First-principles data

When an O atom (bonded to 2 In and 1 Ga; to 1 In, 1 Ga and 1 Zn without the defect; 2.53 Å from the defect) at an O vacancy holding one H (charge +1; as H on metal; the missing O was bonded to 2 In and 1 Zn; nearest metals In at 1.9 Å, In at 2.0 Å, In at 3.2 Å, Zn at 3.4 Å and In at 3.4 Å) in low-density amorphous InGaZnO4 (5.53 g/cm³) is calculated with HSE06 on r²SCAN geometries (remark: such values missed their lab check; a learned potential made the glass; includes a lasting rearrangement of the glass), the ¹⁷O quadrupolar coupling constant C_Q is 6.07 MHz.